Calculated properties

Q: What does HSE06 give for the (110) surface of La4AgAl in P4/mmm (8.2 Å film)?
A: The density of states within about 0.2 eV of the Fermi energy is 0.943 states/eV per atom.

Task: estimate the MS-B86bl result for hexagonal CaCdPH in P6₃mc.
Answer: computed maximum bandgap in the neighbourhood of the Fermi energy 1.541 eV and computed energy of the lowest unoccupied state relative to the highest occupied state 1.541 eV

Q: What does HSE06 give for rhombohedral Mg₅Zn(101̄0) surface in R32 (9.2 Å slab)?
A: The computed band-gap energy is 0.0 eV.

Q: What does LDA give for tetragonal Ti₄P₅ in I4/m?
A: The density of states within about 0.4 eV of the Fermi energy is 0.462 states/eV per atom.

Q: What does PET-OMat-S (machine-learned potential) give for the neutral Hf vacancy (V_Hf) (site 2 of 2) in rhombohedral Hf₂InN in R3m (28-atom supercell, referenced to the pure elements)?
A: The E_f is 2.5 eV.

Q: What does MGGAC give for a (010) film of Hf3Pd2NiGaAl2 (about 12 Å thick ({10-10} on the underlying hexagonal axes))?
A: The density of states within about 0.2 eV of the Fermi energy is 0.556 states/eV per atom.

Task: estimate the r2SCAN result for the (110) surface of HfGe2 in Cmcm (3.7 Å film).
Answer: density of states within about 0.2 eV of the Fermi energy 0.484 states/eV per atom

Q: What does r2SCAN give for the neutral O vacancy (V_O) in cubic Sc₃ZrO in Pm3̄m (35-atom supercell, referenced to the pure elements)?
A: The E_f is 5.6 eV.

Task: estimate the r²SCAN+rVV10 result for monoclinic Fe₃Pt₆MnNi₂ in C2/m (remark: not the ground state).
Answer: magnetic moment 1.6 μ_B/atom

Task: estimate the LDA result for AgCd2AlS4 in I-42m.
Answer: formation enthalpy -0.8 eV/atom

Q: What does r2SCAN give for a W substitutional on Si (W_Si) in hexagonal Hf₅Si₃ in P6₃/mcm (1 in every 12 substituted)?
A: The a-axis lattice constant is 7.879 Å, the lattice parameter c is 5.526 Å, the mean distance between the dopant and its 11 nearest neighbours is 2.863 Å and the relative change in volume per atom is 1.228 %.

Q: What does r²SCAN+SOC give for orthorhombic PtSnTe(100) surface in Pca2₁ (9.7 Å slab)?
A: The vacuum work function is 4.6 eV.